Calculated properties

crystal, space group, functional, result
orthorhombic Ba2TmGaSe5, Cmc2_1, r²SCAN, crystallographic density Dx 5.71 g/cm³; ΔE vs. competing phases 7 meV per atom
cubic Zr2Ir6B, Fm-3m, r²SCAN, crystallographic density Dx 17.01 g/cm³; ΔE vs. competing phases -131 meV per atom; energy of cohesion 7.59 eV per atom; electronic density of states at the Fermi level N(EF) 0.36 per eV per atom